Calculated properties

formula & symmetry & theory & average volume per atom [A^3/atom] \\
\hline
perovskite CsCaF$_{3}$ & - & HSE06 & 19 \\
RbB$_{2}$F$_{7}$ & C2 & r2SCAN & 16 \\